Calculated properties

Compound	Case	Theory	Remark	Log10 of the uptake rate on Mo(110) over that on SiO2 (250 °C)
bare Mo(110) versus amorphous SiO2 with 4.1 OH per nm²	initial uptake of MoO2Cl2 after the inhibitor hexamethyldisilazane (100 Pa; a full layer wherever it stays), precursor at 10 Pa	transition-state theory on optB88-vdW//r2SCAN+rVV10 (no better than guessing on published processes)	r2SCAN+rVV10 missed its lab check on sticking probabilities; first steps on ideal surfaces, not a film's selectivity; one patch of a glass that a learned potential made; the reference surface relaxed to a lower form; the slab has a lower form; this approach missed its lab check on selectivity	12.0